Calculated properties

| Crystal | Space group | System | Method | Remark | Result |
|---|---|---|---|---|---|
| tantalum digermanide | - | (0001) thin film, about 11 Å thick, with Si for the outermost Ge | PBE | - | WF 4.31 eV |
| WPb2(0001) | P6222, hexagonal | 12.6 Å film | PBEsol | - | surface energy per unit area 0.57 J/m^2 |
| In2AsP | P-4m2 | neutral In vacancy, 32-atom cell | revPBE | doubtful: the moment doesn't fit the electron count, so bands are partly filled on this k-mesh | total spin magnetic moment of the cell 0.854 Bohr magnetons; maximum spin magnetic moment on a single atom 0.140 Bohr magnetons |
| Sb2SeSTe | P2/m | - | HSE06@PBE | - | computed minimum direct band gap 0.827 eV |